Simulation summary

KPdUSe3 [Cmcm] | r²SCAN+rVV10 shifted to the HSE06 gap | refractive index extrapolated to infinite wavelength: 3.28 | ion-clamped dielectric constant: 10.8 | real refractive index (589 nm): 2.15 | optical birefringence (λ → ∞): 1.084 | refractive-index anisotropy at 589 nm: 1.071 | absorption threshold for vertical transitions at α = 1 μm⁻¹: 0.96 eV
NaCmTiO4 [P4/nmm] | r²SCAN shifted to the HSE06 gap | refractive index extrapolated to infinite wavelength: 2.04 | ion-clamped dielectric constant: 4.16 | real refractive index (589 nm): 2.09 | optical birefringence (λ → ∞): 0.053 | refractive-index anisotropy at 589 nm: 0.050 | Abbe's number: 32
TaOsTlO6 [Cm] | r²SCAN shifted to the HSE06 gap | refractive index extrapolated to infinite wavelength: 3.02 | ion-clamped dielectric constant: 9.11 | real refractive index (589 nm): 2.18 | optical birefringence (λ → ∞): 0.866 | refractive-index anisotropy at 589 nm: 0.623 | absorption threshold for vertical transitions at α = 1 μm⁻¹: 0.99 eV
HgBF4 [C2/m] | r²SCAN+rVV10 shifted to the HSE06 gap | refractive index extrapolated to infinite wavelength: 1.65 | ion-clamped dielectric constant: 2.72 | real refractive index (589 nm): 1.68 | optical birefringence (λ → ∞): 0.220 | refractive-index anisotropy at 589 nm: 0.270 | Abbe's number: 25